Simulation summary

V₄Si₃Ge [R3, rhombohedral] by PET-OMAD-S (machine-learned potential) (remark: without LO-TO splitting) -> highest optical phonon frequency at Γ 447 cm⁻¹
HgZnPb₂Bi₄ [I4̄, tetragonal] by DFT-PBEsol -> density of electronic states g(E) within roughly 0.2 eV on either side of the Fermi level 0.238 states/eV per atom
α-PbO₂ [Pbcn, orthorhombic], uniaxial [100] strain of -0.5% by HSE12+SOC -> calculated Eg^dir 0.837 eV, energy difference ΔE with respect to the unstrained lattice 0.115 meV per atom, longitudinal stress in uniaxial tension (+) or compression (−) -0.556 GPa
MgHg₄S₅ [I4̄m2, tetragonal] by DFT-r2SCAN -> minimum optical phonon frequency ω_min at the Γ point (imaginary modes negative) 18.29 cm⁻¹, average κL at room temperature 1.057 W/mK, lattice thermal conductivity perpendicular to the c axis at room temperature 1.264 W/mK, average lattice thermal conductivity of the isotopically pure crystal at room temperature 1.068 W/mK